Calculated properties

- tetragonal Be12Ti, neutral V_{Be} (14-fold site), 52-atom supercell, Be-rich conditions: SevenNet-0 (machine-learned potential) energy of formation 1.04 eV
- ε-H2Zr [I4/mmm], neutral V_{Zr}, 24-atom supercell, H-rich conditions: PET-OMAD-S (machine-learned potential) (remark: doubtful: the cell, or its vacuum, may be too small for this result) energy of formation 0.76 eV